Calculated properties

With DD-r2SCANH, we obtain for C7H5AtO2 [P21] a theoretical energy band gap of 4.1 eV.

With r²SCAN, we obtain for Cd5Zn3Se4Te4 [Cm] a m_e* of 0.10 m_e.

With GFN1-xTB (tight binding), we obtain for Al5Ga3PAs7 [R3m] an atomic volume of 22 Å³ per atom.

With LDA, we obtain for WAs2 [Cmc21] an electronic density of states near the Fermi level (within about 0.2 eV) of 0.216 states/eV per atom.

Calculations on CO2 [P42/mnm] (at 2 GPa) with HSE06+D3 yield an a of 4.091 angstrom, a cell length c of 4.611 angstrom, a density ρ of 1.894 g/cm^3, an average nearest-neighbor distance ⟨d_NN⟩ of 1.161 angstrom, a minimum first-shell distance around O of 1.161 angstrom and a distance from oxygen to the furthest atom in its first coordination sphere of 1.161 angstrom. In experiments on CO2 (solid, Pa-3) at ambient pressure, the density is 1.565 g/cm³ (193 K).

Calculations on Co2B3 [P63/mmc] (on the lattice of Ru2B3) with WC yield an electronic density of states near the Fermi level (within about 0.2 eV) of 0.766 states/eV per atom.

With AM05, we obtain for MnZrGe [P-62m] (parallel spins) a total magnetic moment per atom of 0.8 μ_B/atom.

Calculations on Sc4BiSe3 [Pmmm] (+2.4% uniaxial strain along [010], other dimensions held) with HLE17 yield an electronic density of states near the Fermi level (within about 0.2 eV) of 0.743 states/eV per atom.

With MACE-MPA-0 (machine-learned potential), we obtain for In2CS [I-42d] (+4.5% uniaxial strain along [110]) an atomic volume of 21 Å³ per atom.

With GFN1-xTB (tight binding), we obtain for Ge2C3 [Imm2] a theoretical energy band gap of 0.0 eV.

With DD-r2SCANH, we obtain for ZnB2SiO6 [R-3] a theoretical E_g^dir of 8.953 eV.

Calculations on MnPb4Se2Te3 [I4mm] (ε_biax = +2.4% in the (001) plane) with r2SCAN+rVV10 (remark: not the ground state) yield a largest atomic spin magnetic moment of 4.589 μB, a strain-induced change in total energy of 12.62 meV/atom and a ⟨σ_∥⟩ (tension positive) of 2.596 GPa.

Calculations on Ir3MoTi2Hf2 [I-4m2] (ε_biax = +0.5% in the (001) plane) with GGA-PBEsol (remark: doubtful: the average over energy may be far from the value at the Fermi level itself, and can even change the other way) yield an electronic density of states near the Fermi level (within about 0.2 eV) of 0.483 states/eV per atom.

With HSE, we obtain for Al2GeSe [I-42d] (ε_biax = -2.4% in the (001) plane) an atomic volume of 23 Å³ per atom.

With GGA-PBEsol, we obtain for CoW6Ta [P4/mmm] an electronic density of states near the Fermi level (within about 0.2 eV) of 0.698 states/eV per atom, a spin polarisation in the vicinity of the Fermi level of -17.46 %, an isotropic shear modulus μ (Hill approximation) of 115.3 GPa, an E_VRH of 305.5 GPa, a c11 of 455.7 GPa and a c12 of 193.9 GPa.

Calculations on MnPtCo4 [Cmmm] with PET-OMat-S (machine-learned potential) yield an atomic volume of 12 Å³ per atom.